Q: What does r2SCAN meta-GGA give for defect chalcopyrite ZnIn2Se4?
A: The net magnetic moment is 0.00 μB per atom.

Task: estimate the r²SCAN+D4 result for YCl3 in C2/m.
Answer: net magnetic moment 0.00 μB per atom

Q: What does r2SCAN meta-GGA give for CsKMg2F6 in P63/mmc?
A: The net magnetic moment is 0.00 μB per atom.

Task: estimate the r2SCAN meta-GGA result for LaNiSiH in P-6m2.
Answer: net magnetic moment 0.00 μB per atom

Q: What does r²SCAN+rVV10 give for CsMgAs in P4/nmm?
A: The net magnetic moment is 0.00 μB per atom.

Q: What does r²SCAN+rVV10 give for Zn2(TeO3)Cl2 in P21/m?
A: The net magnetic moment is 0.00 μB per atom.

Q: What does r²SCAN+rVV10 give for Bi2O2Se in I4/mmm?
A: The net magnetic moment is 0.00 μB per atom.

Q: What does r²SCAN+rVV10 give for ZrIBr in Pnma?
A: The net magnetic moment is 0.00 μB per atom.